Computed values

Within r2SCAN, a free-standing 0.82 nm diameter [10-10] nanowire of Ta2N (P-3m1) (21 atoms per repeat, as Ta14N7) (remark: not checked against measurements; magnetic here, unlike the bulk, perhaps spuriously) is found to have a formation energy per atom relative to the parent bulk crystal at 0 K of 1.248 eV/atom and an excess energy normalized by the nominal surface area at 0 K of 3.06 J m⁻².